wurtzite Al0.67Sc0.33N(0001) thin film sandwiched between VN(001) electrodes under short-circuit conditions, 8 cation layers thick, ordered alloy with zigzag minority-cation chains, rock-salt VN strained to match the film, abrupt single-domain model, interface with the polarization pointing away from it
functional: r²SCAN+rVV10
remark: not checked against measurements
distance between the film's outermost cation plane and the first electrode plane: 2.62 angstrom
buckling of the first electrode layer: 0.39 angstrom
Bader charge summed over the near half of the electrode, per interface area: 1.97 e/nm²
Bader atomic charge averaged over the film's outermost N atoms: -2.01 e
maximum height of the film's N atoms above its outermost cation plane: 0.61 angstrom

a shorted capacitor of tetragonal (P4mm) PbZr0.5Ti0.5O3 (001) between V(001) electrodes, 17 cation planes thick, ending in (Zr,Ti)O2, ordered alloy, bcc V strained to fit the film, abrupt single-domain model, at the interface that the polarization points away from
functional: r²SCAN+rVV10
remark: not checked against measurements; the electrode is strained by up to 5.3%
distance between the film's outermost cation plane and the first electrode plane: 2.35 angstrom
buckling of the first electrode layer: 0.01 angstrom
Bader charge summed over the near half of the electrode, per interface area: 4.19 e/nm²
Bader atomic charge averaged over the film's outermost O atoms: -1.29 e
maximum height of the film's O atoms above its outermost cation plane: 0.43 angstrom

O-terminated RuO2(100) / HfO2 (001) (monoclinic, space group P21/c) / O-terminated RuO2(100) capacitor with shorted electrodes, 8 cation planes thick, clamped to the polar phase's lattice, twofold axis a along the polar phase's long axis, rutile RuO2 strained to fit the film, single domain, at the narrower of its two interfaces
functional: r²SCAN+rVV10
remark: not checked against measurements; an electrode reconstructed; an interface reacted; the film reconstructed here
distance between the film's outermost cation plane and the first electrode plane: 1.66 angstrom
buckling of the first electrode layer: 0.89 angstrom
Bader charge summed over the near half of the electrode, per interface area: -1.47 e/nm²
Bader atomic charge averaged over the film's outermost O atoms: -1.13 e
maximum height of the film's O atoms above its outermost cation plane: 2.05 angstrom

wurtzite ZnO(0001) thin-film capacitor with its top and bottom W(110) electrodes shorted together, 8 cation planes thick, bcc W strained to fit the film, single domain, at the interface that the polarization points toward
functional: r²SCAN+rVV10
remark: not checked against measurements; an interface reacted; the film reconstructed here
distance between the film's outermost cation plane and the first electrode plane: 2.36 angstrom
buckling of the first electrode layer: 0.12 angstrom
Bader charge summed over the near half of the electrode, per interface area: 4.21 e/nm²
Bader atomic charge averaged over the film's outermost O atoms: -1.22 e
maximum height of the film's O atoms above its outermost cation plane: 1.18 angstrom

short-circuited Ru(0001)/ZrO2(111)/Ru(0001) capacitor with a polar Pca2_1 film, 6 cation planes thick, hcp Ru strained to fit the film, abrupt single-domain model, polarization counted from cubic fluorite, with 1/2 F added for each outermost cation at its top interface, polarized away from the top interface, at the interface that the polarization points away from
functional: r²SCAN+rVV10
remark: not checked against measurements
distance between the film's outermost cation plane and the first electrode plane: 3.53 angstrom
buckling of the first electrode layer: 0.09 angstrom
Bader charge summed over the near half of the electrode, per interface area: 3.42 e/nm²
Bader atomic charge averaged over the film's outermost F atoms: -0.80 e
Bader atomic charge averaged over the film's outermost O atoms: -1.19 e
maximum height of the film's F atoms above its outermost cation plane: 1.26 angstrom

short-circuited W(110)/HfO2(001)/W(110) capacitor with a polar Pca2_1 film, 8 cation planes thick, bcc W strained to fit the film, abrupt single-domain model, polarization counted from cubic fluorite, with 1/2 N added for each outermost cation at its top interface, polarized toward the top interface, at the interface that the polarization points toward
functional: r²SCAN+rVV10
remark: not checked against measurements
distance between the film's outermost cation plane and the first electrode plane: 2.69 angstrom
buckling of the first electrode layer: 0.44 angstrom
Bader charge summed over the near half of the electrode, per interface area: 4.50 e/nm²
Bader atomic charge averaged over the film's outermost N atoms: -1.47 e
Bader atomic charge averaged over the film's outermost O atoms: -1.26 e
maximum height of the film's N atoms above its outermost cation plane: 1.53 angstrom

a shorted capacitor of polar (Pca21) Hf0.5Zr0.5O2 (001) between Ti-ended TiN(111) electrodes, 8 cation planes thick, ordered alloy, rock-salt TiN strained to fit the film, abrupt single-domain model, polarization counted from cubic fluorite, with V in place of all the outermost cations and 1/2 O added for each outermost cation at its top interface, polarized away from the top interface, at the interface that the polarization points toward
functional: r²SCAN+rVV10
remark: not checked against measurements; some inner layers became distorted; the film reconstructed here
distance between the film's outermost cation plane and the first electrode plane: 2.66 angstrom
buckling of the first electrode layer: 0.14 angstrom
Bader charge summed over the near half of the electrode, per interface area: 5.88 e/nm²
Bader atomic charge averaged over the film's outermost O atoms: -1.41 e
maximum height of the film's O atoms above its outermost cation plane: 1.57 angstrom

short-circuited Mo(110)/HfO2(001)/Mo(110) capacitor with a polar Pca2_1 film, 8 cation planes thick, bcc Mo strained to fit the film, abrupt single-domain model, polarization counted from cubic fluorite, with 1/2 H added for each outermost cation at its top interface, polarized toward the top interface, at the interface that the polarization points away from
functional: r²SCAN+rVV10
remark: not checked against measurements
distance between the film's outermost cation plane and the first electrode plane: 2.79 angstrom
buckling of the first electrode layer: 0.26 angstrom
Bader charge summed over the near half of the electrode, per interface area: 3.12 e/nm²
Bader atomic charge averaged over the film's outermost O atoms: -1.24 e
maximum height of the film's O atoms above its outermost cation plane: 1.49 angstrom

TiN(001)/P4mm-PbZr0.5Ti0.5O3(001)/TiN(001) capacitor under short-circuit boundary conditions, 17 cation planes thick, ending in (Zr,Ti)O2, ordered alloy, rock-salt TiN strained to fit the film, abrupt single-domain model, at the interface that the polarization points away from
functional: r²SCAN+rVV10
remark: not checked against measurements; the electrode is strained by up to 5.5%
distance between the film's outermost cation plane and the first electrode plane: 2.44 angstrom
buckling of the first electrode layer: 0.24 angstrom
Bader charge summed over the near half of the electrode, per interface area: 2.87 e/nm²
Bader atomic charge averaged over the film's outermost O atoms: -1.28 e
maximum height of the film's O atoms above its outermost cation plane: 0.38 angstrom

shorted capacitor of tetragonal (P42/nmc) ZrO2 (100) between RuAl(110) electrodes, 8 cation planes thick, clamped to the polar phase's lattice, pseudocubic indices, fourfold axis in the plane along the polar phase's long axis, CsCl-type RuAl strained to fit the film, abrupt single-domain model, at the wider of its two interfaces
functional: r²SCAN+rVV10
remark: not checked against measurements
distance between the film's outermost cation plane and the first electrode plane: 2.55 angstrom
buckling of the first electrode layer: 0.45 angstrom
Bader charge summed over the near half of the electrode, per interface area: 2.80 e/nm²
Bader atomic charge averaged over the film's outermost O atoms: -1.42 e
maximum height of the film's O atoms above its outermost cation plane: 1.29 angstrom

T-phase (P4mm) PbTiO3 (001) layer between two grounded Cu (001) contacts, 16 cation planes thick, ending in TiO2 below and PbO above, fcc Cu strained to fit the film, abrupt single-domain model, polarized toward the top interface, at the interface that the polarization points away from
functional: r²SCAN+rVV10
remark: not checked against measurements; the electrode is strained by up to 8.7%
distance between the film's outermost cation plane and the first electrode plane: 2.25 angstrom
buckling of the first electrode layer: 0.00 angstrom
Bader charge summed over the near half of the electrode, per interface area: 2.88 e/nm²
Bader atomic charge averaged over the film's outermost O atoms: -1.20 e
maximum height of the film's O atoms above its outermost cation plane: 0.33 angstrom

wurtzite Al0.75Y0.25N(0001) thin-film capacitor with its top and bottom W(110) electrodes shorted together, 8 cation planes thick, ordered alloy with zigzag chains of the rarer cation, bcc W strained to fit the film, single domain, at the interface that the polarization points toward
functional: r²SCAN+rVV10
remark: not checked against measurements; the electrode is strained by up to 5.4%; an interface reacted; the film reconstructed here
distance between the film's outermost cation plane and the first electrode plane: 2.60 angstrom
buckling of the first electrode layer: 0.50 angstrom
Bader charge summed over the near half of the electrode, per interface area: -2.55 e/nm²
Bader atomic charge averaged over the film's outermost N atoms: -2.21 e
maximum height of the film's N atoms above its outermost cation plane: 1.34 angstrom

tetragonal P42/nmc HfO2 (100) film sandwiched between Ir(110) electrodes under short-circuit conditions, 8 cation planes thick, clamped to the polar phase's lattice, pseudocubic indices, fourfold axis in the plane along the polar phase's long axis, fcc Ir strained to fit the film, abrupt single-domain model, at the wider of its two interfaces
functional: r²SCAN+rVV10
remark: not checked against measurements; the film reconstructed here
distance between the film's outermost cation plane and the first electrode plane: 2.71 angstrom
buckling of the first electrode layer: 0.31 angstrom
Bader charge summed over the near half of the electrode, per interface area: -0.04 e/nm²
Bader atomic charge averaged over the film's outermost O atoms: -1.18 e
maximum height of the film's O atoms above its outermost cation plane: 1.01 angstrom

wurtzite Al0.67Sc0.33N(0001) thin-film capacitor with its top and bottom Pt(111) electrodes shorted together, 8 cation planes thick, ordered alloy with zigzag chains of the rarer cation, fcc Pt strained to fit the film, abrupt single-domain model, with Ru in place of the metal of the electrode's first plane at its top interface, polarized toward the top interface, at the interface that the polarization points toward
functional: r²SCAN+rVV10
remark: not checked against measurements
distance between the film's outermost cation plane and the first electrode plane: 2.34 angstrom
buckling of the first electrode layer: 0.43 angstrom
Bader charge summed over the near half of the electrode, per interface area: -4.39 e/nm²
Bader atomic charge averaged over the film's outermost N atoms: -2.18 e
maximum height of the film's N atoms above its outermost cation plane: -0.27 angstrom

a shorted capacitor of polar (Pca21) Hf0.5Zr0.5O2 (001) between RuAl(110) electrodes, 8 cation planes thick, ordered alloy, CsCl-type RuAl strained to fit the film, abrupt single-domain model, polarization counted from cubic fluorite, with 1/2 H added for each outermost cation at its top interface, polarized toward the top interface, at the interface that the polarization points toward
functional: r²SCAN+rVV10
remark: not checked against measurements
distance between the film's outermost cation plane and the first electrode plane: 2.51 angstrom
buckling of the first electrode layer: 0.49 angstrom
Bader charge summed over the near half of the electrode, per interface area: 1.07 e/nm²
Bader atomic charge averaged over the film's outermost H atoms: -0.46 e
Bader atomic charge averaged over the film's outermost O atoms: -1.32 e
maximum height of the film's H atoms above its outermost cation plane: 1.22 angstrom

short-circuited TiN(111)/AlN(0001)/TiN(111) capacitor with a wurtzite film and Ti-terminated electrodes, 8 cation planes thick, rock-salt TiN strained to fit the film, abrupt single-domain model, with 1 N added for each outermost cation at its top interface, polarized toward the top interface, at the interface that the polarization points away from
functional: r²SCAN+rVV10
remark: not checked against measurements
distance between the film's outermost cation plane and the first electrode plane: 2.63 angstrom
buckling of the first electrode layer: 0.00 angstrom
Bader charge summed over the near half of the electrode, per interface area: 5.23 e/nm²
Bader atomic charge averaged over the film's outermost N atoms: -2.26 e
maximum height of the film's N atoms above its outermost cation plane: 0.59 angstrom

a shorted capacitor of wurtzite Al0.86B0.14N (0001) between W(111) electrodes, 8 cation planes thick, ordered alloy with zigzag chains of the rarer cation, bcc W strained to fit the film, abrupt single-domain model, at the interface that the polarization points away from
functional: r²SCAN+rVV10
remark: not checked against measurements
distance between the film's outermost cation plane and the first electrode plane: 2.24 angstrom
buckling of the first electrode layer: 0.21 angstrom
Bader charge summed over the near half of the electrode, per interface area: 3.96 e/nm²
Bader atomic charge averaged over the film's outermost N atoms: -2.15 e
maximum height of the film's N atoms above its outermost cation plane: 0.72 angstrom

a shorted capacitor of polar (Pca21) Hf0.5Zr0.5O2 (001) between Si-ended CoSi2(001) electrodes, 8 cation planes thick, ordered alloy, fluorite-type CoSi2 strained to fit the film, abrupt single-domain model, polarization counted from cubic fluorite, with 1/2 N added for each outermost cation at its top interface, polarized away from the top interface, at the interface that the polarization points away from
functional: r²SCAN+rVV10
remark: not checked against measurements; the electrode is strained by up to 5.1%
distance between the film's outermost cation plane and the first electrode plane: 2.98 angstrom
buckling of the first electrode layer: 0.23 angstrom
Bader charge summed over the near half of the electrode, per interface area: 12.19 e/nm²
Bader atomic charge averaged over the film's outermost N atoms: -2.17 e
Bader atomic charge averaged over the film's outermost O atoms: -1.48 e
maximum height of the film's N atoms above its outermost cation plane: 2.12 angstrom

a shorted capacitor of wurtzite Al0.86Sc0.14N (0001) between Ta(111) electrodes, 8 cation planes thick, ordered alloy with zigzag chains of the rarer cation, bcc Ta strained to fit the film, abrupt single-domain model, at the interface that the polarization points away from
functional: r²SCAN+rVV10
remark: not checked against measurements; an electrode reconstructed
distance between the film's outermost cation plane and the first electrode plane: 2.47 angstrom
buckling of the first electrode layer: 0.06 angstrom
Bader charge summed over the near half of the electrode, per interface area: 3.70 e/nm²
Bader atomic charge averaged over the film's outermost N atoms: -2.15 e
maximum height of the film's N atoms above its outermost cation plane: 0.82 angstrom

short-circuited Mo(110)/ZrO2(001)/Mo(110) capacitor with a polar Pca2_1 film, 8 cation planes thick, bcc Mo strained to fit the film, abrupt single-domain model, polarization counted from cubic fluorite, with 1/2 O added for each outermost cation at its top interface, polarized away from the top interface, at the interface that the polarization points toward
functional: r²SCAN+rVV10
remark: not checked against measurements; the film reconstructed here
distance between the film's outermost cation plane and the first electrode plane: 2.57 angstrom
buckling of the first electrode layer: 0.34 angstrom
Bader charge summed over the near half of the electrode, per interface area: 0.37 e/nm²
Bader atomic charge averaged over the film's outermost O atoms: -1.26 e
maximum height of the film's O atoms above its outermost cation plane: 1.12 angstrom

a shorted capacitor of tetragonal (P4mm) BaTiO3 (001) between Pt(001) electrodes, 17 cation planes thick, ending in BaO, at -3% biaxial strain, fcc Pt strained to fit the film, abrupt single-domain model, at the interface that the polarization points toward
functional: r²SCAN+rVV10
remark: not checked against measurements
distance between the film's outermost cation plane and the first electrode plane: 3.09 angstrom
buckling of the first electrode layer: 0.03 angstrom
Bader charge summed over the near half of the electrode, per interface area: -2.44 e/nm²
Bader atomic charge averaged over the film's outermost O atoms: -1.25 e
maximum height of the film's O atoms above its outermost cation plane: -0.34 angstrom